polar orthorhombic (Pca21) HfO<sub>2</sub> with Sr on 3.12% of the cation sites and Ta on 6.25% of the cation sites, σ = 0, one Hf<sub>29</sub>Ta<sub>2</sub>SrO<sub>64</sub> SQS supercell, coherent polarization reversal with polar/spacer layer exchange by r2SCAN (remark: the same calculation in r2SCAN+rVV10 missed its lab check; another path to the same state is lower; real films switch at far lower fields) → intrinsic coercive field from the path's steepest slope (forward) 11.8 MV/cm, intrinsic coercive field from the path's steepest slope (backward) 17.3 MV/cm
initially bare Si(100), with buckled dimers (p(2×2)), after adding 13.5 F per nm², one impact of a neutral 15 eV Ar atom, incident along the normal, aimed at a point 0.1 Å from the highest atom, which is F, on a line that passes 0.10 Å from F 1.0 Å above the top and 1.01 Å from Si 0.2 Å below the top, slab at 0 K, depths below the host's highest atom, negative above it by r²SCAN molecular dynamics (remark: the total energy wasn't well conserved; one trajectory, not a mean) → gain in potential energy (at 96.7 fs) 8.99 eV, gain in potential energy (at 138 fs) 9.96 eV, gain in potential energy (at 180 fs) 9.13 eV, gain in potential energy (at 222 fs) 8.94 eV, gain in potential energy (at 294 fs) 7.34 eV, gain in potential energy (at 330 fs) 7.02 eV
Mo(110) with no preadsorbed species, band of the in-plane vibration of H bonded to three Mo (the lower in wavenumber of 2 such; one mode per cell) at the reacting site after the step H2O → OH* + H* (H2O dissociates at a bond to H), lateral cell size 1.1 nm² by r²SCAN+rVV10 (remark: such values missed their lab check in r2SCAN+rVV10; the product may have lower forms) → harmonic wavenumber 735 cm-1, harmonic wavenumber with D in place of H 522 cm-1
h-BN (P6<sub>3</sub>/mmc), Be atom occupying a B lattice site next to an interstitial H atom, expt. lattice, Q = 0 by r2SCAN (remark: such values missed their lab check) → initial-state N 1s binding-energy shift from the perfect crystal (one atom 1.0 Å from the defect's centre) 0.94 eV, initial-state N 1s binding-energy shift from the perfect crystal (mean over 2 atoms 2.0 Å from the defect's centre) -1.41 eV, initial-state N 1s binding-energy shift from the perfect crystal (one atom 2.7 Å from the defect's centre) 0.14 eV, initial-state N 1s binding-energy shift from the perfect crystal (one atom 2.9 Å from the defect's centre) 0.26 eV, initial-state N 1s binding-energy shift from the perfect crystal (mean over 2 atoms 3.6 Å from the defect's centre) 0.21 eV
reaction Ir(hfac)(CO)2* + O* → Ir(CF3C(O)CC(CF3)O)(CO)2* + OH* on Ir(100), hfac: hexafluoroacetylacetonate by rev-vdW-DF2 → C-H distance in the transition state (breaking bond) 1.52 Å, H-O distance in the transition state (forming bond) 1.20 Å, magnitude of the transition state's imaginary frequency (rigid slab) 1390 cm-1, net Bader charge on the adsorbate in the transition state -1.31 e, zero-point correction to the forward barrier -0.17 eV
corundum-type Ga<sub>2</sub>O<sub>3</sub>, Rh atom occupying a Ga lattice site by HSE06 → distance from the Rh atom to its nearest neighbour, O (charge +3) 1.85 Å, displacement of the Rh atom from the lattice site (charge +3) 0.14 Å, distance from the Rh atom to its nearest neighbour, O (charge +2) 1.82 Å, displacement of the Rh atom from the lattice site (charge +2) 0.14 Å, distance from the Rh atom to its nearest neighbour, O (charge +1) 1.95 Å, displacement of the Rh atom from the lattice site (charge +1) 0.13 Å
clean AlN(10-10), C atom (in C6H18N3Ti; bonded to 3 H and N; C-N 1.46 Å) of the adsorbed product of the step Ti(NMe2)4 → Ti(NMe2)3* + NMe2*, surface coverage 1.08 nm⁻² by HSE06 ΔSCF on r²SCAN+rVV10 geometries (remark: its lab check passed, but had no case like this; the product may have lower forms) → core-level C 1s binding energy (from the vacuum level of the adsorbate-free surface, calibrated to one measured line) 290.25 eV
a Si dangling bond (backed by three C) with As in place of the Si near the interface of nitrided SiO2 on the polar faces of 4H-SiC, 0.7 Å into the 4H-SiC from interface 1, the Si face, (0001), of 4H-SiC against nitrided SiO2 by TASK (remark: one site in one model; one charge is only metastable; the same calculation in HSE06 missed its lab check) → transition level above valence band of 4H-SiC (+2/+1) -0.80 eV, transition level above valence band of 4H-SiC (+1/0) -0.26 eV